Simulation summary

Q: What does r2SCAN give for Na2CdSnTe4 (I-4) (remark: without LO-TO splitting)?
A: The highest optical phonon frequency at Γ is 185 cm-1.

Q: What does PBEsol give for Al$_{5}$AsSb$_{4}$ (I$\bar{4}$m2) (remark: doubtful)?
A: The ε$_{s}$ is 13.4.

Task: estimate the HSE06 result for BaCaHf2O6 (Imm2).
Answer: electron effective mass 0.76 mₑ

Task: estimate the PET-OMat-S (machine-learned potential) result for WCr$_{3}$Sb$_{8}$ (P422) ((110) biaxial strain, ε = -2.4%).
Answer: strain-induced change in total energy 18.81 meV atom⁻¹ and half-trace of the in-plane stress tensor (compression negative) -6.095 GPa